Simulation summary

compound, system, method, remark, result
α-cristobalite SiO2(101) with 4.9 single silanols per nm², "C atom (in a molecule with no bond to the surface; bonded to O and 3 C) of intact adsorbed tBuOH, coverage 0.61 per nm²", r2SCAN ΔSCF on r2SCAN+rVV10 geometries, "its lab check passed, but had no case like this", "C 1s core-level binding energy (CLBE, from the surface's pre-adsorption vacuum level, aligned to one measured peak) 292.47 eV"
hydroxylated m-HfO2(-111) (2.3 terminal OH and 2.3 μ-OH per nm²), "band of the O-H stretch of hydrogen-bonded OH bonded to two Hf (2 modes per cell) at the reacting site before the step O-H* + SiH3(NSi2H6) → O-SiH3* + disilazane, A_cell = 1.3 nm²", rev-vdW-DF2, not checked against measurements, "integrated IR absorption intensity per cell, polarised along the surface normal 74 km/mol"